Computed values

Within LDA, Ag2Cu2PF in P4mm (at 10 GPa) is found to have a lattice constant a of 3.692 Å, a lattice constant c of 5.562 Å, a density of 8.605 g/cm³, a mean distance to the nearest neighbour of 2.267 Å, a shortest distance from F to its first shell of neighbours of 2.235 Å and a longest distance from F to its first shell of neighbours of 2.347 Å.
Ga2Sb2Se3Te3 in C2/m was studied in GGA-PBEsol, where its formation energy equals -0.2 eV per atom.
Within PBE+U, BaLuMn2O6 in Cmmm is found to have a calculated gap between filled and empty bands at the mesh's k-points, which can be wider than the band gap (0 if under 0.1 eV) of 0.00 eV.
Within vdW-DF2, CuLi2S2 in I-4 is found to have an energy relative to the P-4m2 order with 67% unlike pairs of 40.03 meV/atom.
Within GGA-PBEsol, NbO10Ta3 in Amm2 (+0.8% equibiaxial strain in (001)) is found to have a lattice constant a of 7.198 Å, a lattice constant b of 7.207 Å, a lattice constant c of 9.428 Å, a density of 5.404 g/cm³, a mean distance to the nearest neighbour of 1.873 Å and a shortest distance from Ta to its first shell of neighbours of 1.871 Å.
O6Si2Zr in C222 (at 1.5 GPa) was studied in PET-OMAD-S (machine-learned potential), where its volume equals 17 Å³ per atom.
Within GGA-PBEsol, Ge5Sn3 in Pm is found to have a shortest distance from Sn to its first shell of neighbours of 2.602 Å and a longest distance from Sn to its first shell of neighbours of 2.770 Å.
Ga3Lu in Pm-3m was studied in r²SCAN, where its lowest optical phonon at the zone centre (negative if imaginary) equals 89.03 cm⁻¹.
MnZn in Pm-3m was studied in PET-OMat-S (machine-learned potential) (remark: not the ground state), where its bulk modulus equals 86 GPa.
TaHfC2 in P4/mmm was studied in GGA-PBE (remark: without LO-TO splitting), where its highest zone-center phonon frequency equals 628 cm⁻¹.
Within r²SCAN, FeNi2Pt in P3m1 (remark: doubtful: it includes the strain energy of another functional's geometry) is found to have a formation energy of 0.0 eV per atom.
MoS8W3 in Imm2 (-2% equibiaxial strain in (010)) was studied in GFN1-xTB (tight binding) (remark: doubtful), where its mean electron effective mass equals 1.10 electron masses.